First-principles data

Formula & System & Functional & Remark & Result \\
\hline
N–Fe pair (neutral atoms, isolated) & lowest electronic state found, head-on collision, by centre-of-mass energy & scalar-relativistic PBE0 & not checked against measurements & distance of closest approach (at 1000 eV) 0.356 Å; distance of closest approach (at 3000 eV) 0.2211 Å \\
Ta–Os pair (neutral atoms, isolated) & lowest electronic state found, head-on collision, by centre-of-mass energy & scalar-relativistic ωB97M-V & not checked against measurements & distance of closest approach (at 300 eV) 0.979 Å; distance of closest approach (at 1000 eV) 0.758 Å; distance of closest approach (at 3000 eV) 0.578 Å \\
Tc–Ir pair (neutral atoms, isolated) & lowest electronic state found, head-on collision, by centre-of-mass energy & scalar-relativistic PBE0 & not checked against measurements; lacks spin-orbit coupling, which matters here & distance of closest approach (at 1 eV) 1.726 Å; distance of closest approach (at 3 eV) 1.669 Å; distance of closest approach (at 10 eV) 1.547 Å; distance of closest approach (at 30 eV) 1.385 Å; distance of closest approach (at 100 eV) 1.167 Å \\
Ti–W pair (neutral atoms, isolated) & lowest electronic state found, head-on collision, by centre-of-mass energy & scalar-relativistic r2SCAN & not checked against measurements & distance of closest approach (at 300 eV) 0.836 Å; distance of closest approach (at 1000 eV) 0.621 Å; distance of closest approach (at 3000 eV) 0.445 Å \\
Ga–As pair (neutral atoms, isolated) & lowest electronic state found, head-on collision, by centre-of-mass energy & scalar-relativistic LDA & not checked against measurements & distance of closest approach (at 1 eV) 1.696 Å; distance of closest approach (at 3 eV) 1.616 Å; distance of closest approach (at 10 eV) 1.454 Å; distance of closest approach (at 30 eV) 1.248 Å; distance of closest approach (at 100 eV) 1.001 Å; distance of closest approach (at 300 eV) 0.797 Å \\
an isolated pair of neutral Li and S atoms & lowest electronic state found, head-on collision, by centre-of-mass energy & scalar-relativistic r2SCAN & not checked against measurements & distance of closest approach (at 1 eV) 1.433 Å; distance of closest approach (at 3 eV) 1.335 Å; distance of closest approach (at 10 eV) 1.129 Å; distance of closest approach (at 30 eV) 0.848 Å; distance of closest approach (at 100 eV) 0.585 Å; distance of closest approach (at 300 eV) 0.3982 Å \\
As–Tl pair (neutral atoms, isolated) & lowest electronic state found, head-on collision, by centre-of-mass energy & scalar-relativistic PBE0 & not checked against measurements & distance of closest approach (at 300 eV) 0.938 Å; distance of closest approach (at 1000 eV) 0.695 Å; distance of closest approach (at 3000 eV) 0.510 Å \\
an isolated pair of neutral Cu and Ta atoms & lowest electronic state found, head-on collision, by centre-of-mass energy & scalar-relativistic LDA & not checked against measurements & distance of closest approach (at 300 eV) 0.855 Å; distance of closest approach (at 1000 eV) 0.647 Å; distance of closest approach (at 3000 eV) 0.4732 Å \\